Simulation summary

Task: estimate the evGW0@r²SCAN result for Y2Ga2AlN5 [R-3m].
Answer: calculated E_g 1.74 eV

Task: estimate the r²SCAN+D3(BJ) result for monoclinic SnPtS2Se2 [C2/m] (+0.8% uniaxial strain along [001]).
Answer: atomic volume 23.3 A^3/atom

Q: What does rev-vdW-DF2 give for rhombohedral Ba2SrCaBi2Br2 [R3m] (remark: doubtful)?
A: The m_h* (harmonic average over directions) is 1.223 m₀.

Task: estimate the rVV10 result for tetragonal SrAgPd2Ga [I-4m2].
Answer: ΔH_f -0.46 eV atom⁻¹

Q: What does PBEsol give for tetragonal CaCu3B [P4mm]?
A: The bulk elastic modulus is 111 GPa.

Task: estimate the PBEsol+SOC result for rhombohedral Ta2IrCo3 [R-3m].
Answer: density of electronic states g(E) within roughly 0.2 eV on either side of the Fermi level 1.342 states/eV per atom, highest spin moment of any atom 0.677 μ_B and maximum absolute site-resolved orbital moment m_orb 0.049 μ_B

Q: What does LDA give for monoclinic Bi2Sb2S2Te3Se [Cm]?
A: The atomic volume is 28.4 A^3/atom.

Task: estimate the PBEsol result for hexagonal Na2LiSb [P6_3/mmc].
Answer: m_h* (harmonic average over directions) 0.316 m₀, Hill-averaged shear modulus G_H 17.60 GPa, Hill-averaged Young's modulus 42.26 GPa, c11 53.28 GPa and c12 12.21 GPa

Task: estimate the PBEsol result for tetragonal Pd2Al [I4/mmm] (remark: doubtful).
Answer: average electron speed at the Fermi level 7.662 10⁵ m/s

Q: What does PBEsol give for rhombohedral NiRhF6 [R-3] (+1.2% biaxial strain in the (0001) plane)?
A: The minimum optical phonon frequency ω_min at the Γ point (imaginary modes negative) is 136.0 cm^-1.

Q: What does PET-MAD-S 1.6 (machine-learned potential) give for rhombohedral Al4P3Sb [R3m] (+1.2% uniaxial strain along [0001])?
A: The strain energy E_s is 1.206 meV/atom and the σ_uniaxial (tensile > 0) is 1.485 GPa.

Task: estimate the PBEsol result for rhombohedral BaAuZn2 [R3m] (remark: without LO-TO splitting).
Answer: highest Γ-point phonon frequency 185 cm^-1

Q: What does r2SCAN give for Ni3CuAl4 [P4/mmm]?
A: The atomic volume is 12.0 A^3/atom.

Q: What does evGW@r²SCAN give for monoclinic PbSi4O9 [C2]?
A: The calculated E_g is 5.84 eV.

Q: What does PBEsol give for In4As2PSb [I-4] (+1% biaxial strain in the (001) plane) (remark: without LO-TO splitting)?
A: The highest Γ-point phonon frequency is 289 cm^-1.

Q: What does N12 give for monoclinic Rb2KTlBr4 [P2/m] (remark: doubtful)?
A: The m_h* (harmonic average over directions) is 1.601 m₀.